{"compound": "SrV2O4", "space_group": "P21/c", "method": "DFT-r2SCAN", "magnetic moment [μB per atom]": 0.00}
{"compound": "Mo4LiN5", "space_group": "No. 160", "method": "DFT-r2SCAN", "magnetic moment [μB per atom]": 0.00}
{"compound": "ZnCsSF", "space_group": "No. 63", "method": "DFT-HSE06", "magnetic moment [μB per atom]": 0.00}
{"compound": "IrSiAs3", "space_group": "No. 7", "method": "DFT-r2SCAN", "magnetic moment [μB per atom]": 0.00}
{"compound": "GaNb3S6", "space_group": "P6322", "method": "DFT-HSE06", "magnetic moment [μB per atom]": 0.00}
{"compound": "ZnSb2", "space_group": "C2/c", "method": "DFT-r2SCAN", "magnetic moment [μB per atom]": 0.00}
{"compound": "Bi2NbTi", "space_group": "No. 99", "method": "r²SCAN+D4", "magnetic moment [μB per atom]": 0.00}
{"compound": "OsCaB2", "space_group": "No. 62", "method": "DFT-r2SCAN", "magnetic moment [μB per atom]": 0.00}
{"compound": "K4CaCu2O4", "space_group": "P41212", "method": "r²SCAN+U", "magnetic moment [μB per atom]": 0.00}
{"compound": "WCrFe2N4", "space_group": "No. 63", "method": "DFT-r2SCAN", "magnetic moment [μB per atom]": 0.00}
{"compound": "Al5Zn3Ca2", "space_group": "No. 72", "method": "DFT-r2SCAN", "magnetic moment [μB per atom]": 0.00}
{"compound": "Pd2MnF6", "space_group": "No. 12", "method": "r²SCANh", "magnetic moment [μB per atom]": 0.00}
{"compound": "Cu2SeS", "space_group": "No. 115", "method": "r²SCAN+rVV10", "magnetic moment [μB per atom]": 0.00}
{"compound": "InGeAsS", "space_group": "No. 186", "method": "r²SCAN+rVV10", "magnetic moment [μB per atom]": 0.00}
{"compound": "LiMnF3", "space_group": "Pnma", "method": "r²SCAN+U", "magnetic moment [μB per atom]": 0.00}
{"compound": "MoLa2O6", "space_group": "No. 142", "method": "DFT-HSE06", "magnetic moment [μB per atom]": 0.00}
{"compound": "HfSe5", "space_group": "Pmmn", "method": "rev-vdW-DF2", "magnetic moment [μB per atom]": 0.00}
{"compound": "Bi2In", "space_group": "No. 164", "method": "r²SCAN+rVV10", "magnetic moment [μB per atom]": 0.00}
{"compound": "Zn(NO3)2 (zinc dinitrate)", "space_group": "No. 148", "method": "HSE06+D3", "magnetic moment [μB per atom]": 0.00}
{"compound": "PbSr2", "space_group": "No. 12", "method": "DFT-r2SCAN", "magnetic moment [μB per atom]": 0.00}
{"compound": "KLuW2O8 (potassium lutetium double tungstate)", "space_group": "No. 164", "method": "DFT-r2SCAN", "magnetic moment [μB per atom]": 0.00}
{"compound": "Pt2Ac2O7", "space_group": "No. 227", "method": "DFT-r2SCAN", "magnetic moment [μB per atom]": 0.00}
{"compound": "B2 BePd", "method": "DFT-r2SCAN", "magnetic moment [μB per atom]": 0.00}
{"compound": "Ta7Ti", "space_group": "No. 200", "method": "DFT-r2SCAN", "magnetic moment [μB per atom]": 0.00}
{"compound": "SrS2O6 (strontium dithionate)", "space_group": "No. 148", "method": "DFT-r2SCAN", "magnetic moment [μB per atom]": 0.00}
{"compound": "SnMgO2F2", "space_group": "No. 47", "method": "DFT-r2SCAN", "magnetic moment [μB per atom]": 0.00}
{"compound": "CdZnInOF5", "space_group": "Pca21", "method": "r²SCAN+rVV10", "magnetic moment [μB per atom]": 0.00}
{"compound": "Ag2PdLi2", "space_group": "No. 166", "method": "rev-vdW-DF2", "magnetic moment [μB per atom]": 0.00}
{"compound": "FePdP", "space_group": "P4/nmm", "method": "DFT-r2SCAN", "magnetic moment [μB per atom]": 0.00}
{"compound": "V7Nb2Ta2Ge", "space_group": "No. 156", "method": "DFT-r2SCAN", "magnetic moment [μB per atom]": 0.00}
{"compound": "MgZn2N2", "space_group": "Pmma", "method": "DFT-HSE06", "magnetic moment [μB per atom]": 0.00}
{"compound": "Mg4ScO5", "space_group": "R-3m", "method": "DFT-r2SCAN", "magnetic moment [μB per atom]": 0.00}